{"formula": "α-cristobalite SiO2(101) slab with single (Q3) silanols at a coverage of 4.9 nm⁻²", "case": "C atom (in C4H11O2Si; bonded to 3 H and O) of the adsorbed product of the step O-Si(nPr)(OMe)2* + H2O → O-Si(nPr)(OH)(OMe)* + MeOH (earlier: Si(nPr)(OMe)3 binds at O-H and loses OMe as MeOH), coverage 0.61 × 10¹⁴ cm⁻²", "xc": "r²SCAN+rVV10", "remark": "the product may have lower forms", "bond length d(C-H) [angstrom]": 1.09, "bond length d(C-O) [angstrom]": 1.43, "height z (z = 0 at the top heavy atom of the adsorbate-free surface) [angstrom]": 1.6}
{"formula": "adsorbate-free Si(100) with buckled Si-Si dimers in a p(2×2) arrangement", "case": "C atom (bonded to H and 2 O, and to Si of the surface) of intact adsorbed HCOOH, coverage 0.85 × 10¹⁴ cm⁻²", "xc": "r²SCAN+rVV10", "remark": "at best metastable, as a reacted form is lower", "bond length d(C-H) [angstrom]": 1.09, "shortest C–O bond length [angstrom]": 1.38, "longest C–O bond length [angstrom]": 1.47, "C–Si bond length to the surface [angstrom]": 2.00, "height z (z = 0 at the top heavy atom of the adsorbate-free surface) [angstrom]": 1.5}